Q: What does optB86b-vdW on r2SCAN geometries give for dissolved Ir in RuAl (Pm-3m) (rich limits set by the pure elements or spontaneous vacancies, ignoring other compounds) (remark: the same calculation in r2SCAN missed its lab check; this route is in doubt)?
A: The equilibrium activation energy for diffusion by the Al vacancy mechanism, relative to its most stable site (Ru-rich limit) is 6.99 eV and the equilibrium E$_{a}$ for Al-vacancy-assisted diffusion from the ground-state site, Al-rich is 10.76 eV.